First-principles data

- CaAu3Sn3 (P21/m, #11): r2SCAN meta-GGA average Bader charge of Ca 1.46 e, average Bader charge of Au -0.86 e, average Bader charge of Sn 0.37 e
- RbTaMoO6 (Imma, #74): r2SCAN meta-GGA electron effective mass m* 2.40 mₑ